Compound; Case; Theory; Remark; Result
wurtzite AlN with Zn on 8.33% of the cation sites and Hf on 8.33% of the cation sites; (0001) film at +1% biaxial strain, one quasi-random Al40Zn4Hf4N48 cell, lowest unconstrained path found for polarization reversal in 48 formula units; r²SCAN+rVV10; not checked against measurements; ferroelectric switching barrier 77.6 meV per formula unit
vacancy-compensated Mg-doped wurtzite GaN (Mg on 18.8% of cation sites, vacancies on 6.25% of N sites); cell relaxed to zero stress, single Ga39Mg9N45 SQS, all units switched together via the layered hexagonal phase; DFT (LDA); "not checked against measurements; a structure has almost no gap, so the k-mesh may be too coarse"; "ferroelectric switching barrier 311.3 meV per formula unit; ΔE between final and initial polarization states, E_final − E_initial, with dopants kept on their original sites 4.3 meV per formula unit"
Gd-doped polar orthorhombic HfO2 (Pca2₁) with Gd on 6.25% of cation sites and charge-compensating vacancies on 1.56% of O sites; (111) layer under equibiaxial strain of -2%, one Hf30Gd2O63 special quasi-random cell, domain-wall-free switching with interchange of spacer and polar sublayers; HSE06 on r²SCAN+rVV10 geometries; not checked against measurements; ferroelectric switching barrier 51.2 meV per formula unit
Tm-doped polar orthorhombic Hf0.5Zr0.5O2 (Pca2₁) with Tm on 12.5% of cation sites and charge-compensating vacancies on 3.12% of O sites; zero stress, one Hf14Zr14Tm4O62 SQS supercell, best unconstrained minimum-energy path found for switching 32 f.u.; DFT-PBEsol; not checked against measurements; ferroelectric switching barrier 38.0 meV per formula unit